formula & symmetry & case & functional & magnetic moment [μB per atom] \\
\hline
VMoS4 & P-3m1, trigonal & -1% uniaxial strain parallel to [1-100] & DFT-LDA & 0.00 \\